Simulation summary

r2SCAN+U+rVV10 gives MnAgCl5 in Cc an electron effective mass of 5.50 m_e.